We ran DFT-PBEsol on Zr<sub>2</sub>CN (R-3m, rhombohedral) and found that its Θ<sub>D</sub> (elastic) is 723.8 K.